Computed values

## orthorhombic calcium mercury nitride (Ca3HgN) in Cmcm, #63
r2SCAN results
maximum atomic magnetic moment μ_max: 0.06 μ_B
net magnetization: 0.02 T
unsigned degree of spin polarisation at EF: 13 %

## monoclinic sodium lithium zirconium sulfide (NaLiZr2S5) in C2/m, #12
HSE06 results
calculated energy band gap: 2.03 eV

## monoclinic calcium cadmium tungsten oxide (Ca2CdWO6) in P21/c, #14
r2SCAN results
net magnetic moment μ: 0.00 Bohr magnetons per atom

## NaMgN in P-421m
r2SCAN results
formation energy per atom: -0.46 eV per atom

## Mg3Zr2Sb3 in P63/mcm
PBE results
formation energy per atom: -0.35 eV per atom

## hexagonal intermetallic Sc3Ir2Ga3 in P-6m2, #187
PBE results
formation energy per atom: -0.80 eV per atom

## MgCrF4 in Cc
r²SCAN+U results
maximum atomic magnetic moment μ_max: 3.10 μ_B
net magnetization: 0.00 T
energy by which FM order is favored over the best competing order: -0.6 meV per magnetic atom

## trigonal thallium mercury oxide (Tl2HgO2) in P-3m1, #164
PBEsol results
mean atomic volume: 22.4 Å³/atom